Computed values

1. amorphous In-Zn oxide (In:Zn = 2:1), In atom (bonded to 5 O; 3.67 Å from the defect) at interstitial H (charge +1; as a hydroxyl; nearest metals Zn at 2.4 Å, In at 2.6 Å, In at 2.8 Å, In at 2.9 Å and In at 3.0 Å): HSE06 on r2SCAN geometries (remark: such values missed their lab check, which had only other elements; a learned potential made the glass; the structure isn't a minimum in HSE06) C_Q (e²qQ/h) of ¹¹⁵In -100 MHz